tetragonal BaTiO3 (space group P4mm) was studied in RPBE, where its theoretical band gap equals 1.80 eV. Experiment gives BaTiO3 (P4mm) a band gap of 3.2 eV (tetragonal, approximate).
The (001) surface plane of B1 barium selenide (16.4 Å film) was studied in HSE06+D3(BJ), where its electron affinity equals 2.14 eV. In the lab, BaSe (cubic, Fm-3m) shows an electron affinity of 0.95 eV (298 K).
rock salt europium monoxide was studied in DFT (PBE) (remark: doubtful), where its density of states within about 0.2 eV of the Fermi level equals 0.722 states/eV per atom and its spin polarisation near the Fermi level equals 83.64 %.
A (001) slab of lithium fluoride (about 10 Å thick, with Ag for the outermost Li) was studied in DFT (PBEsol), where its ionization potential equals 4.81 eV.
A nanosheet of ordered Sn₀.₅Ge₀.₅SSe (space group Pm) (2 layers) was studied in PBE+D3(BJ), where its cleavage energy equals 0.37 J/m².
Within DFT (PBE), Zr₂RuFeSe₂ (space group R3m) (remark: doubtful) is found to have an elastic constant C44 of 62.01 GPa, a Poisson's ratio (Hill average) of 0.324, a longitudinal speed of sound in a polycrystal of 5.297 km/s, a transverse speed of sound in a polycrystal of 2.701 km/s and an elastic Debye temperature of 345.0 K.
CdInAlO₄ (space group R3m) was studied in DFT (PBE) (remark: doubtful), where its static permittivity equals 10.8.
Neutral interstitial selenium in 2H-tungsten diselenide (under +2.4% of biaxial strain in the (0001) plane, 24-atom cell, Se-rich) was studied in optB88-vdW (remark: doubtful: it includes the strain energy of another functional's geometry), where its defect formation energy equals 5.50 eV.
Within DFT (r2SCAN), a (111) slab of PtFe₃ (about 8 Å thick, with Pd for the outermost Pt) (remark: doubtful) is found to have a spin polarisation near the Fermi level of -70.97 %.
Within DFT-LDA, the (110) surface of NiCuAl (space group F-43m) (5.9 Å film) (remark: doubtful: it includes the strain energy of another functional's geometry) is found to have a surface energy of 1.55 J/m².
The neutral carbon interstitial in ThZn₄ (space group I4/mmm) (under -1.5% of biaxial strain in the (001) plane, 25-atom cell, Th-rich) was studied in MACE-MPA-0 (machine-learned potential), where its defect formation energy equals 1.42 eV.
Within SevenNet-0 (machine-learned potential), ordered Cd₀.₅Zn₀.₅O (space group P4̄m2) is found to have a bulk modulus of 113 GPa.